{"compound": "Si₇C", "space_group": "P4̄3m", "method": "PBEsol", "electronic density of states near the Fermi level (within about 0.2 eV) [states/eV per atom]": 0.061}
{"compound": "SiGe", "space_group": "Pmma", "system": "-3% biaxial strain in the (100) plane, other dimensions held", "method": "Tersoff (force field)", "softest optical mode frequency at q = 0 (negative if unstable) [cm⁻¹]": 179.2}
{"compound": "ordered GeS₀.₃₇₅Se₀.₆₂₅", "space_group": "P2/m", "method": "LDA", "average volume per atom [Å3/atom]": 20.9}
{"compound": "Sn3SrNb2O9", "space_group": "P-3m1", "method": "PBEsol", "remark": "doubtful", "m_e* [m_e]": 0.43}
{"compound": "spinel Ge₃N₄", "system": "+1.5% axial strain in the [001] direction", "method": "PBEsol", "D_calc [g cm⁻³]": 6.445, "average nearest-neighbor distance [Å]": 1.932, "shortest N–neighbor distance in the first coordination shell [Å]": 1.909, "first-shell N bond distance (max.) [Å]": 2.016, "mean lateral strain ε_lat [%]": -0.439, "lab value": "unstrained Ge3N4 (γ, spinel, Fd-3m): density 6.57 g/cm³"}
{"compound": "platinum nickel germanide PtNiGe₂", "space_group": "Pmc2₁", "method": "WC", "electronic density of states near the Fermi level (within about 0.2 eV) [states/eV per atom]": 0.303}
{"compound": "ordered W₀.₇₅Mo₀.₂₅O₃", "space_group": "I4mm", "method": "r²SCAN", "calculated E_g [eV]": 0.69}
{"compound": "rubidium lanthanum copper oxide RbLaCuO₃", "space_group": "Imm2", "method": "PBEsol", "lattice constant a [Å]": 3.659, "length of lattice vector b [Å]": 4.057, "c-axis length [Å]": 12.30, "D_calc [g cm⁻³]": 6.110, "average nearest-neighbor distance [Å]": 2.103, "shortest La–neighbor distance in the first coordination shell [Å]": 2.231}
{"compound": "intermetallic Zr₂Ta₂WRe", "space_group": "C2/m", "method": "PBEsol", "E_f [eV per atom]": -0.21}
{"compound": "HfZrSi₂O₈", "space_group": "I4̄m2", "method": "PBE", "calculated E_g [eV]": 4.69}
{"compound": "sodium arsenide NaAs", "space_group": "P4/mmm", "method": "PBE", "remark": "doubtful", "mean magnitude of the group velocity on the Fermi surface [10⁵ m/s]": 9.879}
{"compound": "neodymium vanadium oxide NdVO₃", "space_group": "Pm3̄m", "system": "pressurized to 3 GPa", "method": "r2SCAN+rVV10", "magnetization M [μB/atom]": 1.00}
{"compound": "B1 SiC", "method": "PBEsol", "electronic density of states near the Fermi level (within about 0.2 eV) [states/eV per atom]": 0.136, "ΔE relative to P3m1 [meV per atom]": 655.3}
{"compound": "ordered Ta₁.₅Nb₀.₅S₅", "space_group": "Pm", "method": "PBE", "D_calc [g cm⁻³]": 4.569, "average nearest-neighbor distance [Å]": 2.368, "lattice constant a [Å]": 4.859, "length of lattice vector b [Å]": 4.761, "c-axis length [Å]": 15.03, "conventional unit-cell parameter β [°]": 90.01}
{"compound": "ordered ZnTe₀.₇₅S₀.₂₅", "space_group": "P4̄3m", "system": "biaxially strained by -1.6% in the (001) plane", "method": "Stillinger-Weber (force field)", "average volume per atom [Å3/atom]": 25.7}
{"compound": "BaAl2ZrO6", "space_group": "R32", "system": "at 4 GPa", "method": "SevenNet-l3i5 (machine-learned potential)", "average volume per atom [Å3/atom]": 10.9}
{"compound": "Mg₂TaSb₃O₁₂", "space_group": "Cmm2", "method": "r²SCAN", "E_f [eV per atom]": -2.24}
{"compound": "Tl2As2TiS6", "space_group": "P-3", "method": "PBE", "softest optical mode frequency at q = 0 (negative if unstable) [cm⁻¹]": 32.62}
{"compound": "In₂NAs", "space_group": "Cm", "method": "r²SCAN", "remark": "doubtful: the result may have an error that comes from the set-up or the analysis", "d_avg (In site to first-shell neighbours) [Å]": 2.354}
{"compound": "ordered Sn₀.₂₅Ge₀.₇₅Se", "space_group": "Cm", "method": "PBE", "remark": "doubtful: it includes the strain energy of another functional's geometry", "E_f [eV per atom]": -0.25}
{"compound": "rock-salt RbI", "space_group": "Fm-3m", "system": "at 1.5 GPa", "method": "PBEsol", "m_e* [m_e]": 0.31, "lab value": "RbI (Fm-3m) at ambient pressure: electron mass 0.72 m_e (polaron mass, low temperature, cyclotron resonance)"}
{"compound": "HfZr3O8", "space_group": "P-4m2", "system": "+1.2% uniaxial strain along [001]", "method": "PBE", "mean lateral strain ε_lat [%]": -0.118}
{"compound": "TaTi₃Si₃Ge", "space_group": "Pm", "method": "PET-OMAD-S (machine-learned potential)", "E_f [eV per atom]": -0.74}
{"compound": "cesium rubidium platinum sulfide CsRbPt₃S₄", "space_group": "Cmmm", "method": "r²SCAN", "harmonic mean of the directional hole effective masses [m_e]": 1.251, "total energy with respect to the Fmm2-ordered phase [meV per atom]": 0.053}
{"compound": "intermetallic TiZn", "space_group": "Pm3̄m", "system": "pressurized to 9 GPa", "method": "PBEsol", "calculated E_g [eV]": 0.00}
{"compound": "Na₆O₂ClI", "space_group": "P4/mmm", "method": "r²SCAN", "calculated E_g [eV]": 2.54}
{"compound": "Cd₂Zn₃S₃Se₂", "space_group": "R3m", "system": "+1.5% axial strain in the [0001] direction", "method": "Stillinger-Weber (force field)", "average volume per atom [Å3/atom]": 23.1}
{"compound": "SnSi₂O₆", "space_group": "C222", "system": "in the unit cell of GeSi₂O₆", "method": "PBEsol", "remark": "doubtful", "harmonic mean of the directional hole effective masses [m_e]": 2.034}
{"compound": "TiSiC₂", "space_group": "P6₃mc", "method": "SCAN", "m_e* [m_e]": 0.69}
{"compound": "ordered AlP₀.₂₅As₀.₇₅", "space_group": "Pmm2", "method": "r²SCAN", "average volume per atom [Å3/atom]": 22.2}
{"compound": "CoPtNi", "space_group": "P3m1", "method": "PBEsol", "electronic density of states near the Fermi level (within about 0.2 eV) [states/eV per atom]": 1.174, "mean magnitude of the group velocity on the Fermi surface [10⁵ m/s]": 3.270, "spin polarization near the Fermi level [%]": -70.28, "largest on-site spin moment [μB]": 1.820}
{"compound": "VMnAlC", "space_group": "P3m1", "system": "P3m1 order with 33% unlike pairs", "method": "MACE-MPA-0 (machine-learned potential)", "average volume per atom [Å3/atom]": 11.5}